Calculated properties

crystal; symmetry; functional; result
AlLi7Ge2P6; P1; r2SCANh; calculated band gap 1.25 eV
Mn4FeAl5Si5; I4mm; DFT (r2SCAN); bulk modulus 185 GPa